formula	space group	case	functional	remark	energy of formation [eV per atom]
LiAgCO3	P1	P1 order with 50% unlike pairs	PBE+D3	doubtful: it includes the strain energy of another functional's geometry	-1.31
In₄S₃Se₃	R32, #155	-	GGA-PBE	-	-0.49
CSi₃O₈	C2/m, #12	-	SevenNet-l3i5 (machine-learned potential)	doubtful: it relaxed to a cell whose proportions differ from the given one's by over 8%	-1.76
Ga₃AlNAs₃	Cm, #8	-	r²SCAN	doubtful: it includes the strain energy of another functional's geometry	-0.41